First-principles data

formula & symmetry & system & theory & closest arsenic–sulfur distance, charge state +3 [Å] & arsenic displacement from the lattice site in the +3 charge state [Å] & closest arsenic–sulfur distance, charge state +1 [Å] & arsenic displacement from the lattice site in the +1 charge state [Å] & closest arsenic–sulfur distance, charge state 0 [Å] & arsenic displacement from the lattice site in the 0 charge state [Å] \\
\hline
wurtzite CdS & P63mc & As on Cd's site & DD-RSH-CAM & 2.19 & 0.01 & 2.43 & 0.02 & 2.46 & 0.66 \\